Computed values

AgCuPS4 [I-4] (+0.75% biaxial strain in the (001) plane) was studied in PBEsol, where its E_strain equals 0.183 meV/atom and its half-trace of the in-plane stress tensor (compression negative) equals 0.277 GPa. Within vdW-DF2, Cd2 Se1 Te1 [P3m1] (sheared by +4.5% between the [0001] and [11-20] axes) is found to have an E_strain of 2.074 meV/atom and a shear stress σ_s of 0.414 GPa. Lu6In2O (lutetium indium oxide) [Fm-3m] (+1% (001) biaxial strain) was studied in PET-MAD-S 1.6 (machine-learned potential), where its E_strain equals 0.670 meV/atom and its half-trace of the in-plane stress tensor (compression negative) equals 0.466 GPa. Within Stillinger-Weber (force field), CdZnS2 (cadmium zinc sulfide) [P3m1] (+2% (0001) biaxial strain) is found to have an E_strain of 8.381 meV/atom and a half-trace of the in-plane stress tensor (compression negative) of 2.952 GPa. CoPt4Ni3Si4 (cobalt platinum nickel silicide) [Pm] (-1.5% (001) biaxial strain) was studied in SevenNet-0 (machine-learned potential), where its E_strain equals 3.174 meV/atom and its half-trace of the in-plane stress tensor (compression negative) equals -2.484 GPa. Within r2SCAN+D3(BJ), C8H10N2O6 [P1] (ε = +2.4% along [100], all other strain components zero) is found to have an E_strain of 0.649 meV/atom and a uniaxial stress σ (positive in tension) of 0.987 GPa. Within PET-OMAD-S (machine-learned potential), Au1 Cu1 La2 Pt2 Zn4 [P-4m2] (ε_[110] = +2.25%, uniaxial) is found to have an E_strain of 1.043 meV/atom and a uniaxial stress σ (positive in tension) of 0.747 GPa. Within PET-OMat-S (machine-learned potential), Cs2PdS2 (cesium palladium sulfide) [Cmc21] (-3.6% (100) biaxial strain) is found to have an E_strain of 16.41 meV/atom and a half-trace of the in-plane stress tensor (compression negative) of -2.533 GPa. Within PBEsol, Hg4 Mg1 S2 Se3 [R3m] (-2.25% (0001) biaxial strain) is found to have an E_strain of 7.583 meV/atom and a half-trace of the in-plane stress tensor (compression negative) of -1.962 GPa. Ba2In2O5 [Ima2] (-1% uniaxial strain along [010]) was studied in SevenNet-0+D3(BJ) (machine-learned potential), where its E_strain equals 0.478 meV/atom and its uniaxial stress σ (positive in tension) equals -0.877 GPa. Within PET-OMat-S (machine-learned potential), B2 PdIn (+1.2% (110) biaxial strain) is found to have an E_strain of 2.333 meV/atom and a half-trace of the in-plane stress tensor (compression negative) of 1.676 GPa. Within EAM (force field), intermetallic WAu5 [P-62m] (+1.2% (0001) biaxial strain) is found to have an E_strain of 3.180 meV/atom and a half-trace of the in-plane stress tensor (compression negative) of 2.372 GPa.